Calculated properties

Task: estimate the DFT-LDA result for Pd3Hf2 (space group P4/mmm) (compare: mixture).
Answer: band gap calculated within the local density approximation 0.00 eV

Q: What does DFT (PBE) give for ErAl3(BO3)4 (space group R32) (remark: 4f levels left out)?
A: The calculated smallest direct gap is 5.72 eV.

Q: What does r²SCAN+rVV10 give for P8Cl (space group C2/m)?
A: The density is 2.53 g/cm^3.

Task: estimate the r2SCAN meta-GGA result for Al3Ti5Lu (space group P-6m2).
Answer: density 5.14 g/cm^3, E_hull (compound itself excluded from the hull) 75 meV per atom, atomization energy per atom 4.56 eV/atom and N(EF) 0.82 per eV per atom

Q: What does r2SCAN meta-GGA give for Fe4MnTiSi2 (space group P4/mmm)?
A: The formation energy is -0.3 eV/atom.

Q: What does DFT (PBE) give for CeS (space group Fm-3m)?
A: The density is 6.22 g/cm^3, the E_hull (compound itself excluded from the hull) is -271 meV per atom, the atomization energy per atom is 5.77 eV/atom and the N(EF) is 1.80 per eV per atom.
When CeS (Fm-3m) is measured, the density is 5.9 g/cm³ (cubic, 293 K) and the cohesive energy is 6.2624 eV per atom.

Task: estimate the r2SCAN meta-GGA result for 1T-MnSe2 (remark: the magnetic order is undecided).
Answer: largest atomic magnetic moment 3.31 μ_B, saturation magnetisation μ_0M_s 0.53 T, magnitude of the spin polarization at the Fermi level 98 % and lowest energy among non-FM spin configurations, referenced to FM 4 meV per magnetic atom
In the lab, MnSe2 (P-3m1) shows a saturation moment per atom of 1.3 μB (monolayer, film, approximate, MBE-grown on GaSe-seeded GaAs). In the lab, MnSe2 (pyrite, Pa-3) shows an ordered moment of 5 μB (for Mn).

Q: What does DFT (PBE) give for MgTe (space group Pm-3n)?
A: The net magnetization is 0.0 Bohr magnetons per atom.

Q: What does r²SCAN+U give for SrVReO6 (space group P4/nmm)?
A: The largest atomic magnetic moment is 1.21 μ_B, the saturation magnetisation μ_0M_s is 0.03 T, the magnitude of the spin polarization at the Fermi level is 35 % and the lowest energy among non-FM spin configurations, referenced to FM is -56 meV per magnetic atom.

Task: estimate the DD-r²SCANH with spin-orbit coupling result for HfRb2OF4 (space group Pnma).
Answer: DD-r²SCANH direct–fundamental gap difference Eg,dir − Eg 0.00 eV

Task: estimate the r2SCAN meta-GGA result for MnSr2Ge2O6N (space group P-421m).
Answer: net magnetization 0.0 Bohr magnetons per atom

Task: estimate the r2SCAN meta-GGA result for NpCoAc2O6 (space group P21/c) (remark: the magnetic order is undecided).
Answer: largest atomic magnetic moment 2.62 μ_B, saturation magnetisation μ_0M_s 0.47 T and lowest energy among non-FM spin configurations, referenced to FM 0.0 meV per magnetic atom